DFT results

ScGaBAs3 in P6_3mc by PBE+D3(BJ) -> theoretical density 5.769 g cm⁻³, average nearest-neighbour interatomic distance 2.458 Å, unit-cell parameter a 3.487 Å, length of lattice vector c 19.14 Å, average distance from the Sc site to the atoms in its nearest-neighbour shell 2.654 Å
Ni2Ti2As3F3 in R3 by DFT-PBE -> theoretical density 4.191 g cm⁻³, average nearest-neighbour interatomic distance 2.133 Å, unit-cell parameter a 5.736 Å, length of lattice vector c 20.64 Å, mean distance between the arsenic site and the 4 closest atoms 2.442 Å